Calculated properties

## BaNiRuGe2 (I-4m2), neutral Ge-on-Ni antisite, 25-atom cell, from the pure elements
SevenNet-0 (machine-learned potential) results
remark: doubtful: it relaxed to a cell whose proportions differ from the given one's by over 8%
formation energy: 0.93 eV

## VPtSe4, sheet
DFT-r2SCAN results
largest spin moment on one atom: 1.285 μB

## Ta3Cu2Al3 (P3m1), (11-20) surface, 10.9 Å film
r2SCAN+SOC results
density of states within about 0.2 eV of the Fermi level: 0.487 states/eV per atom

## orthorhombic K₂CuP (Cmcm), neutral Cu-site vacancy (VCu), 32-atom supercell
DFT (LDA) results
remark: doubtful
net spin moment of the cell: 0.001 μB
largest spin moment on one atom: 0.000 μB

## monoclinic SrAu₂Sn₂(0 1 0) surface (P2₁/m), film 6.9 angstroms in thickness
HSEsol results
work function: 3.95 eV

## KHSe3 (P-1)
DFT-PBEsol results
formation energy: -0.38 eV/atom

## rhombohedral MgPd₄Sn₂(0001) surface (R3̄m), film 21.7 angstroms in thickness
DFT (LDA) results
computed band gap: 0.00 eV

## trigonal Th₂N₂S (P3̄m1), substitutional As impurity at the S site (AsS), substitution level 1/6
DFT-r2SCAN results
lattice constant a: 4.020 Å
lattice constant c: 6.990 Å
mean distance from the doped site to its 12 nearest neighbours: 3.293 Å
change in volume per atom: 0.675 %